* β-Pd<sub>2</sub>As: r2SCAN meta-GGA volumetric mass density 10.18 g/cm^3, E<sub>hull</sub> (compound itself excluded from the hull) 14 meV/atom, E<sub>coh</sub> per atom 4.05 eV/atom, density of states at the Fermi level 0.54 per eV per atom; vs experiment: density = 10.33 g/cm³ (β, Fe2P type (C22), directly measured density)
* IrPdB in Fdd2: r2SCAN meta-GGA volumetric mass density 13.83 g/cm^3, E<sub>hull</sub> (compound itself excluded from the hull) -52 meV/atom, E<sub>coh</sub> per atom 6.11 eV/atom, density of states at the Fermi level 0.41 per eV per atom
* CdBe<sub>2</sub>S<sub>3</sub> in No. 43: r2SCAN+rVV10 net magnetic moment μ 0.0 μB/atom
* ordered Al<sub>2</sub>Ge<sub>0.0625</sub>Si<sub>0.9375</sub>Te in No. 81: HSEsol E<sub>form</sub> -0.2 eV/atom
* Sc11Ga20MoO48 in F222: r2SCAN meta-GGA volumetric mass density 5.37 g/cm^3, E<sub>hull</sub> (compound itself excluded from the hull) 73 meV/atom, E<sub>coh</sub> per atom 5.66 eV/atom
* LiUO2(BO3) in P21/c, (100) surface, atoms: as cut: band alignment in G0W0 (on r2SCAN's bands) G0W0 ionization potential 6.67 eV, depth of the G0W0 quasiparticle conduction band edge below the vacuum level 1.05 eV
* SnS2 in Fd-3m, (111) surface: r2SCAN meta-GGA E<sub>surf</sub> 0.4 J/m²
* Ti<sub>2</sub>GeC MAX phase(10-10) surface in No. 194: the study of adsorption in HSE06+D4 (starting from r2SCAN's structures) adsorption energy of hydrogen from HSE06 with the D4 dispersion correction -0.01 eV
* ThZrRe<sub>4</sub> in No. 164, no spin: r2SCAN meta-GGA volume per atom 19 Å³ per atom
* ordered Tl<sub>3</sub>Te<sub>1.5</sub>S<sub>0.5</sub>(001) surface in No. 12: r2SCAN meta-GGA IP 4.2 eV
* KLa<sub>2</sub>CuSe<sub>4</sub> in No. 63: HSE06 hybrid DFT calculated electronic band gap 1.8 eV
* Ag3O4 in P21/c: r2SCAN meta-GGA E<sub>form</sub> -0.1 eV/atom
* Li<sub>2</sub>ZnW<sub>2</sub>O<sub>8</sub> in No. 2: r2SCAN+U volume per atom 10 Å³ per atom
* C<sub>4</sub>N<sub>5</sub>S<sub>3</sub> in No. 2: r2SCAN+rVV10 volumetric mass density 2.17 g/cm^3, E<sub>hull</sub> (compound itself excluded from the hull) 361 meV/atom, E<sub>coh</sub> per atom 5.00 eV/atom
* PdGeSb in No. 14: r2SCAN meta-GGA volume per atom 20 Å³ per atom
* Mg<sub>2</sub>TaIr<sub>3</sub> in No. 164: r2SCAN meta-GGA volumetric mass density 14.75 g/cm^3, E<sub>hull</sub> (compound itself excluded from the hull) -19 meV/atom, E<sub>coh</sub> per atom 6.11 eV/atom
* La2GdO3 in P-3m1, compare: mixture: BEEF-vdW formation energy calculated with the BEEF-vdW functional -2.858 eV/atom, BEEF-vdW ensemble standard deviation of the formation energy 0.282 eV/atom, spread of ΔE = E − E(competing-phase mixture) 63 meV/atom, proportion of ensemble members predicting it to be more stable than the competing-phase mixture 22 %
* stannite Cu<sub>2</sub>HgSnS<sub>4</sub>: r2SCAN+rVV10 elongation of the Wulff shape 1, flatness of the minimum-surface-energy crystal shape 1.16, largest {hkl} Wulff area fraction 29 %, area-averaged γ of the equilibrium crystal shape (ECS) 0.573 J/m², ΔE<sub>f</sub> (5 nm particle) -0.293 eV/atom, particle sphericity from the Wulff construction 0.95
* YGe<sub>3</sub> in No. 221: r2SCAN meta-GGA net magnetic moment μ 0.0 μB/atom
* La<sub>8</sub>P<sub>4</sub>S<sub>3</sub> in No. 166: r2SCAN+rVV10 bulk modulus K 72 GPa
* Rb<sub>2</sub>Pb<sub>2</sub>Te<sub>3</sub> in No. 199: r2SCAN+rVV10 rigidity modulus 11 GPa, Young's modulus 26 GPa
* MgCrO<sub>4</sub> in No. 63: DD-RSH-CAM calculated DD-RSH-CAM minimum direct gap minus fundamental gap 0.09 eV
* Tl<sub>2</sub>Pb<sub>2</sub>Se<sub>3</sub> in No. 12: r2SCAN+rVV10 volumetric mass density 8.29 g/cm^3, E<sub>hull</sub> (compound itself excluded from the hull) 32 meV/atom, E<sub>coh</sub> per atom 3.25 eV/atom
* ZnTiN<sub>2</sub> in No. 33: G0W0 from r2SCAN calculated E<sub>g</sub>^G₀W₀ 3.61 eV